First-principles data

rhombohedral ordered In0.2Ga0.8Sb (R3m), n-type conduction by HSE06 + spin-orbit coupling => Seebeck coefficient at 300 K (doping 1e+18 per cm³) -100 μV/K, Seebeck coefficient at 300 K (doping 1e+19 per cm³) -85 μV/K, Seebeck coefficient at 300 K (doping 1e+20 per cm³) -64 μV/K
Rb2UO2Cl4·2H2O (P-1), holes by r2SCAN + spin-orbit coupling (remark: The holes are so heavy that they may hop rather than move in bands, which the calculation assumes) => Seebeck coefficient at 300 K (doping 1e+18 per cm³) 687 μV/K, Seebeck coefficient at 300 K (doping 1e+19 per cm³) 489 μV/K, Seebeck coefficient at 300 K (doping 1e+20 per cm³) 292 μV/K, Seebeck coefficient at 300 K (doping 1e+21 per cm³) 100 μV/K
rhombohedral CdAl4Sb4S (R3m), p-type conduction by r2SCAN + spin-orbit coupling (remark: The undoped crystal's own electrons and holes change the coefficient by 10 μV/K or more up to 10¹⁸ per cm³ at 900 K, and the second set's often at heavier doping and lower temperature too. Those values hang on the gap, and on giving electrons and holes the same relaxation time. r2SCAN usually makes a gap too narrow. HSE06 gives these bands a gap of 1.14 eV) => Seebeck coefficient at 300 K (doping 1e+18 per cm³) 365 μV/K, Seebeck coefficient at 300 K (doping 1e+19 per cm³) 174 μV/K, Seebeck coefficient at 300 K (doping 1e+20 per cm³) 42 μV/K
tetragonal Al2CS (I-42d), p-type conduction by r2SCAN + spin-orbit coupling => Seebeck coefficient at 300 K (doping 1e+18 per cm³) 630 μV/K, Seebeck coefficient at 300 K (doping 1e+19 per cm³) 432 μV/K, Seebeck coefficient at 300 K (doping 1e+20 per cm³) 242 μV/K, Seebeck coefficient at 300 K (doping 1e+21 per cm³) 101 μV/K
tetragonal CaSn2S3 (I4/mmm), p-type conduction by HSE06 + spin-orbit coupling => Seebeck coefficient at 300 K (doping 1e+18 per cm³) 379 μV/K, Seebeck coefficient at 300 K (doping 1e+19 per cm³) 193 μV/K, Seebeck coefficient at 300 K (doping 1e+20 per cm³) 62 μV/K
trigonal SrNiTeO6 (P312), n-type conduction by HSE06 + spin-orbit coupling => Seebeck coefficient at 300 K (doping 1e+18 per cm³) -677 μV/K, Seebeck coefficient at 300 K (doping 1e+19 per cm³) -479 μV/K, Seebeck coefficient at 300 K (doping 1e+20 per cm³) -285 μV/K, Seebeck coefficient at 300 K (doping 1e+21 per cm³) -121 μV/K
trigonal BaMg2Bi2 (P-3m1), n-type conduction by HSE06 + spin-orbit coupling => Seebeck coefficient at 300 K (doping 1e+18 per cm³) -432 μV/K, Seebeck coefficient at 300 K (doping 1e+19 per cm³) -276 μV/K, Seebeck coefficient at 300 K (doping 1e+20 per cm³) -134 μV/K, Seebeck coefficient at 300 K (doping 1e+21 per cm³) -37 μV/K
johachidolite (CaAlB3O7), p-type conduction by r2SCAN + spin-orbit coupling => Seebeck coefficient at 300 K (doping 1e+18 per cm³) 754 μV/K, Seebeck coefficient at 300 K (doping 1e+19 per cm³) 555 μV/K, Seebeck coefficient at 300 K (doping 1e+20 per cm³) 358 μV/K, Seebeck coefficient at 300 K (doping 1e+21 per cm³) 162 μV/K
orthorhombic MgCd2O3 (Cmc2_1), p-type conduction by HSE06 + spin-orbit coupling => Seebeck coefficient at 300 K (doping 1e+18 per cm³) 672 μV/K, Seebeck coefficient at 300 K (doping 1e+19 per cm³) 474 μV/K, Seebeck coefficient at 300 K (doping 1e+20 per cm³) 282 μV/K, Seebeck coefficient at 300 K (doping 1e+21 per cm³) 125 μV/K
Ba5Cd2Sb4O2 (C2/m), holes by HSE06 + spin-orbit coupling => Seebeck coefficient at 300 K (doping 1e+18 per cm³) 438 μV/K, Seebeck coefficient at 300 K (doping 1e+19 per cm³) 246 μV/K, Seebeck coefficient at 300 K (doping 1e+20 per cm³) 90 μV/K, Seebeck coefficient at 300 K (doping 1e+21 per cm³) 25 μV/K
monoclinic CuAlTeS (Cc), p-type conduction by r2SCAN + spin-orbit coupling => Seebeck coefficient at 300 K (doping 1e+18 per cm³) 449 μV/K, Seebeck coefficient at 300 K (doping 1e+19 per cm³) 258 μV/K, Seebeck coefficient at 300 K (doping 1e+20 per cm³) 107 μV/K, Seebeck coefficient at 300 K (doping 1e+21 per cm³) 70 μV/K
Ge5Se4S (C2/m), electrons by HSE06 + spin-orbit coupling => Seebeck coefficient at 300 K (doping 1e+18 per cm³) -322 μV/K, Seebeck coefficient at 300 K (doping 1e+19 per cm³) -191 μV/K, Seebeck coefficient at 300 K (doping 1e+20 per cm³) -85 μV/K, Seebeck coefficient at 300 K (doping 1e+21 per cm³) -33 μV/K
Li3NbO4 (P2/c), electrons by r2SCAN + spin-orbit coupling => Seebeck coefficient at 300 K (doping 1e+18 per cm³) -618 μV/K, Seebeck coefficient at 300 K (doping 1e+19 per cm³) -421 μV/K, Seebeck coefficient at 300 K (doping 1e+20 per cm³) -240 μV/K, Seebeck coefficient at 300 K (doping 1e+21 per cm³) -116 μV/K
CaVSbO6 (P-31c), electrons by HSE06 + spin-orbit coupling => Seebeck coefficient at 300 K (doping 1e+18 per cm³) -591 μV/K, Seebeck coefficient at 300 K (doping 1e+19 per cm³) -394 μV/K, Seebeck coefficient at 300 K (doping 1e+20 per cm³) -204 μV/K, Seebeck coefficient at 300 K (doping 1e+21 per cm³) -46 μV/K
orthorhombic strontium peroxide (SrO2) (Pnma), n-type conduction by HSE06 + spin-orbit coupling => Seebeck coefficient at 300 K (doping 1e+18 per cm³) -555 μV/K, Seebeck coefficient at 300 K (doping 1e+19 per cm³) -358 μV/K, Seebeck coefficient at 300 K (doping 1e+20 per cm³) -174 μV/K, Seebeck coefficient at 300 K (doping 1e+21 per cm³) -56 μV/K
trigonal Ba3Bi2TeO9 (P-3c1), n-type conduction by HSE06 + spin-orbit coupling => Seebeck coefficient at 300 K (doping 1e+18 per cm³) -413 μV/K, Seebeck coefficient at 300 K (doping 1e+19 per cm³) -221 μV/K, Seebeck coefficient at 300 K (doping 1e+20 per cm³) -72 μV/K, Seebeck coefficient at 300 K (doping 1e+21 per cm³) -22 μV/K